{"formula": "Ca2Pt4Zn3Ge", "sg": "P-4m2, tetragonal", "xc": "r²SCAN", "optical reflectivity R at 450 nm [%]": 55, "optical reflectivity R at 550 nm [%]": 61, "optical reflectivity R at 633 nm [%]": 63, "optical reflectivity R at 650 nm [%]": 65}
{"formula": "KAgHgBr6", "sg": "P1, triclinic", "xc": "r2SCAN+rVV10", "electron effective mass m_n* (density of states) [m0]": 3.1, "effective density of states in the conduction band at 300 K [cm^-3]": 1.4e+20, "energy separation between the two lowest conduction bands [eV]": 0.87, "valence-band hole effective mass [m0]": 2.2, "m*_DOS,h [m0]": 3.8, "hole effective density of states (Nv) at 300 K [cm^-3]": 1.9e+20}